- cubic V3PdN (space group Pm-3m): PET-MAD-S 1.6 (machine-learned potential) bulk modulus K 210 GPa
- Cu3PSe4 (space group P-43m): HSE06 hybrid DFT bulk modulus K 64 GPa
- monoclinic BeCdZnTe2Se (space group C2): DFT (PBEsol) bulk modulus K 54 GPa
- tetragonal CaFeCoP2 (space group I-4m2): MACE-MPA-0 (machine-learned potential) bulk modulus K 47 GPa
- trigonal ZrNbGeS6 (space group P3m1): rVV10 bulk modulus K 42 GPa
- cubic Zr3MnO (space group Pm-3m): HISS bulk modulus K 140 GPa
- tetragonal TiNbMoZn (space group P4mm): DFT (PBEsol) bulk modulus K 166 GPa
- rhombohedral NaLi2P (space group R3m): PET-OMat-S (machine-learned potential) bulk modulus K 25 GPa
- rhombohedral Ti2CAs (space group R-3m): SevenNet-0 (machine-learned potential) (remark: doubtful: it relaxed to a cell whose proportions differ from the given one's by over 8%) bulk modulus K 152 GPa
- hexagonal HfAuAl (space group P63/mmc): SevenNet-l3i5 (machine-learned potential) bulk modulus K 148 GPa
- tetragonal RuCoGa2 (space group P4/mmm): HSE06 hybrid DFT bulk modulus K 216 GPa
- trigonal Ca2SCl2 (space group P-3m1): DFT-LDA bulk modulus K 31 GPa
- monoclinic KAgAsCl6 (space group C2): DFT (PBEsol) bulk modulus K 13 GPa
- tetragonal Zr2MoAu (space group P4/mmm): DFT (PBEsol) bulk modulus K 155 GPa
- Hf2Zr2CN3 (space group Cmmm): DFT (PBEsol) bulk modulus K 268 GPa
- tetragonal AlSc4Zr (space group P4/mmm): MACE-MPA-0 (machine-learned potential) bulk modulus K 58 GPa